Calculated properties

Task: estimate the transition-state theory on r²SCAN+rVV10 result for the reaction O-H* + SiH2Cl2 → O-SiH2Cl* + HCl on amorphous Al₂O₃ with 7.2×10¹⁴ OH/cm² (1.11 nm² surface unit cell, gas-phase pressure of 10 Pa) (remark: this method missed its lab check on sticking probabilities; a lower path may exist; an adduct forms first, over the path's highest saddle; includes a surface proton's move; one patch of a glass that a learned potential made; other bonds change too; the saddle covers only part of the step; the slab has a lower form).
Answer: log10 of the net rate per site in s⁻¹, ignoring competing reactions (150 °C) 3.5, log10 of the net rate per site in s⁻¹, ignoring competing reactions (250 °C) 2.7, log10 of the net rate per site in s⁻¹, ignoring competing reactions (350 °C) 2.3 and log10 of the net rate per site in s⁻¹, ignoring competing reactions (450 °C) 1.9

Q: What does transition-state theory on r²SCAN+rVV10 give for the reaction MoO2(acac)2 → MoO(acac)2* + O* (MoO2(acac)2 = bis(acetylacetonato)dioxomolybdenum) on bare Pt(111) (1.67 nm² cell, gas at 10 Pa) (remark: this method missed its lab check on sticking probabilities; a higher saddle may lie on the way; an unconfirmed saddle; its electronic state is in doubt; the product can fall back, so it assumes a further step that takes 1 s; with estimated vibrations)?
A: The log10 of the net rate per site in s⁻¹, ignoring competing reactions (150 °C) is -5.6, the log10 of the net rate per site in s⁻¹, ignoring competing reactions (250 °C) is -4.1, the log10 of the net rate per site in s⁻¹, ignoring competing reactions (350 °C) is -3.0 and the log10 of the net rate per site in s⁻¹, ignoring competing reactions (450 °C) is -3.5.